{"formula": "a free-standing (101) film of 6 cation layers cut from tetragonal (P42/nmc) HfO2", "case": "indexed on a 3.6 × 3.6 × 5.2 Å cell, bare, doped with 2 N for O and 1 O vacancy per 45 Å² cell, dopants in the outermost cation layer", "xc": "r²SCAN+rVV10", "remark": "not checked against measurements; the doped film is only metastable; the k-mesh can miss a band edge", "ionization energy of the surface near the dopants [eV]": 6.37, "ionization potential on the side away from the dopants [eV]": 6.06, "electron affinity (EA) at the face closest to the dopants [eV]": 2.66, "electron affinity χ on the far side of the film [eV]": 2.36, "calculated bandgap (counting any surface states) [eV]": 3.7}
{"formula": "polar o-phase (Pca21) ZrO2 (100) film with 6 layers of metal ions and vacuum on both sides", "case": "polar c axis, +1.5% in-plane biaxial strain, unpassivated", "xc": "HSE06 on r²SCAN+rVV10 geometries", "remark": "this method missed its lab check; it may have no barrier to the lower form; only metastable; the k-mesh can miss a band edge", "bulk-referenced ionization potential (average of the two surfaces) [eV]": 8.44}
{"formula": "a free-standing (-111) film of 3 cation layers cut from monoclinic (P21/c) Hf0.5Zr0.5O2", "case": "Hf and Zr in alternate planes, in-plane lattice relaxed, with areas as cut, bare", "xc": "r²SCAN+rVV10", "remark": "not checked against measurements; the k-mesh can miss a band edge", "average ionization potential of the two surfaces [eV]": 6.92, "electron affinity averaged over both surfaces [eV]": 2.78, "calculated bandgap (counting any surface states) [eV]": 4.1}